{"compound": "orthorhombic Ir7Al", "space_group": "Cmmm", "method": "r²SCAN", "net magnetic moment μ [Bohr magnetons per atom]": 0.00}
{"compound": "C15 Laves phase BaPd2", "method": "GGA-PBE", "net magnetic moment μ [Bohr magnetons per atom]": 0.00}
{"compound": "hexagonal Ti3V2Ga3", "space_group": "P6_3/mcm", "method": "r²SCAN", "net magnetic moment μ [Bohr magnetons per atom]": 0.00}
{"compound": "monoclinic TiNbMoB6", "space_group": "Cm", "method": "r²SCAN", "net magnetic moment μ [Bohr magnetons per atom]": 0.00}